First-principles data

DFT-PBEsol run on SnGeSi10 (Pm) finished: volume per atom = 21.3 Å^3/atom
WC run on CuYOS (R3m), (11-20) surface, film thickness 9.5 Å finished: theoretical band-gap energy = 1.62 eV